Computed values

CsCl-type caesium bromide in Pm-3m, -1.2% biaxial strain in the (110) plane | GW (G0W0 from PBE) | theoretical lowest direct bandgap: 6.938 eV; vs measured: unstrained CsBr (Pm-3m): band gap 7.3 eV